hybrid DFT (HSE06) run on V3(P2S6)2 (space group C2) finished: theoretical smallest valence-to-conduction band separation at the same k-point = 0.94 eV
r2SCAN+rVV10 shifted to the HSE06 gap run on RbNa2PuI6 (space group No. 146) finished: index of refraction at 589 nm for light polarized perpendicular to the c-axis = 1.84, refractive index for 589 nm light polarised parallel to the c-axis = 1.85